Computed values

Ru thermal ALD on Ru(0001) with Ru(PF3)5 as the precursor and (CH3)2NNH2 as the co-reactant, doses: 10 Pa for 2 s then 100 Pa for 10 s, with 5 s purges by a mean-field microkinetic model on rev-vdW-DF2 (worse than guessing on published processes) (remark: this model missed its lab check; no growth of Ru, with solid C favoured; that may be false, as this functional puts deposition too far uphill) => net Ru deposition per ALD cycle at 100 °C 0.00 atoms/nm², net Ru deposition per ALD cycle at 200 °C 0.00 atoms/nm², net Ru deposition per ALD cycle at 300 °C 0.00 atoms/nm², net Ru deposition per ALD cycle at 400 °C 0.00 atoms/nm²